Calculated properties

crystal, space group, system, theory, result, measured
Ru2As, Pnma, -, r²SCAN+rVV10, volume 13.8 Å³ per atom, -
Ca2OSe, Pmmm, -, DFT-r2SCAN, net moment 0.00 μB per atom, -
BaTeO6S, P1, -, DFT-r2SCAN, calculated least direct gap 3.38 eV, -
Mo3Mg2Li3O8, I213, -, r²SCAN+U, energy of formation -2.27 eV per atom, -
Al6Fe16GeO32, P1, -, DFT-r2SCAN, largest atomic moment 3.81 μB; magnetisation 1.32 T; lead of parallel spins over the best other order -60 meV per magnetic atom, -
PdMgTe, F-43m, (110) facet, r²SCAN+rVV10, work function 4.00 eV, -
Al2GaBN4, P21, -, DFT-r2SCAN, energy of formation -1.28 eV per atom, -
W3Sr, P-3m1, -, DFT-r2SCAN, energy of formation 0.05 eV per atom, -
lithium tetraiodogallate (LiGaI4), P21/c, (11-1) facet, r²SCAN+rVV10, surface energy 0.16 J/m², -
Ga2BeS4, I-4, (103) facet, DFT-r2SCAN, surface energy 0.70 J/m², -
Fe9Hf2Th, R3m, (10-17) facet, DFT-r2SCAN, surface energy 2.09 J/m², -
AlCaC2, C2/m, -, r²SCAN+rVV10, volume 15.5 Å³ per atom, -
NbO2F, Cc, -, DFT-r2SCAN, electronic permittivity by r2SCAN 4.26, -
SnSc2Se5, C2/m, -, r²SCAN+rVV10, calculated band gap 0.73 eV, -
B2 cobalt aluminide, Pm-3m, "double counting: fixed, bands: pbesol, kelvin: 600", "PBEsol+DMFT at 600 K with a fixed double counting, paramagnetic", "paramagnet's gap by DMFT 0.0 eV; mass enhancement by DMFT 1.42; electronic heat capacity coefficient γ by DMFT, per formula unit 2.2 mJ/(mol K²); paramagnet's largest lasting local moment along one axis by DMFT 0.15 μB; largest instantaneous local moment along one axis by DMFT 1.32 μB", "CoAl (Pm-3m): band gap 0 eV (metallic, no gap)"
Sn3Te2S10, P-1, -, r²SCAN+rVV10, volume 24.0 Å³ per atom, -
Si2S5, P-1, -, r²SCAN+rVV10, calculated least direct gap 2.21 eV, -
MgCs6Ge6Si2, Pbca, -, DFT-HSE06, volume 42.9 Å³ per atom, -
ScSrF5, P-1, -, DFT-r2SCAN, energy of formation -4.21 eV per atom, -
CuVMoI6, Fdd2, -, r²SCAN+U+rVV10, shear modulus 7 GPa; Young's modulus 19 GPa, -
ordered In0.2Al0.8N, Cc, -, DFT-HSE06, net moment 0.00 μB per atom, -
Al2WN4, Cc, -, DFT-r2SCAN, net moment 0.00 μB per atom, -
InTi4N5, C2/m, -, DFT-r2SCAN, density 5.54 g/cm³; energy above competing phases 39 meV/atom; cohesive energy 6.07 eV/atom; states at Fermi level 0.31 per eV per atom, -
Sn2Pd4Co2Sc5Sb3, I-4m2, (100) facet, DFT-r2SCAN, surface energy 1.39 J/m², -